Calculated properties

When MnFeCo3PtNi2 in P2/m is calculated with DFT-r2SCAN, the mean distance from Fe to its 12 nearest neighbours is 2.551 Å and the mean distance from Mn to its 12 nearest neighbours is 2.586 Å.